Simulation summary

According to HISS, Rb2TlTb3S6 (C2/m) has a net moment of 1.5 μB/atom.
According to SOGGA, CoNi2CuPt (C2) has a net moment of 0.6 μB/atom.
According to MS0, NiF3 (R-3) has a net moment of 0.2 μB/atom.
According to GGA-PBEsol, Fe3Ni4Ga (I4/mmm) has a net moment of 1.1 μB/atom.
At the rev-vdW-DF2 level, TaV3Te8 (R-3m) shows a net moment of 0.3 μB/atom.
At the DFT-LDA level, IrNi3 (P4/mmm) shows a net moment of 0.3 μB/atom.
At the DFT-LDA level, a (11-20)-oriented MnIr3 surface (P-6m2) (4.0 Å slab) shows a net moment of 0.1 μB/atom.
According to mBEEF, a (100)-oriented GdCo2B2 surface (I4/mmm) (8.8 Å slab) (remark: doubtful) has a net moment of 1.4 μB/atom.
According to HSE06 hybrid DFT, a (110)-oriented VPdAu surface (I4mm) (3.9 Å slab) (remark: doubtful) has a net moment of 0.9 μB/atom.
At the r2SCAN meta-GGA level, a (001)-oriented BiMnO3 surface (Pnma) (5.4 Å slab) shows a net moment of 0.8 μB/atom.
According to r2SCAN meta-GGA, a (001)-oriented perovskite CaCrO3 surface (10.5 Å slab) (remark: not the ground state) has a net moment of 0.4 μB/atom.
According to HSE06 hybrid DFT, a (10-10) surface slab of GdPdSb (t ≈ 8 Å, outermost Pd atoms replaced with Ni) has a net moment of 2.3 μB/atom.
At the GGA-PBEsol level, Sr2CuOsO6 (I4/m) shows a net moment of 0.1 μB/atom.
At the GGA-PBEsol level, RbCrSe2 (R-3m) shows a net moment of 0.8 μB/atom.
According to r2SCAN meta-GGA, Sr4HfTi3O11 (Pm) has a net moment of 0.1 μB/atom.
According to r2SCAN meta-GGA, ZrFe4Si2 (P42/mnm) has a net moment of 1.3 μB/atom.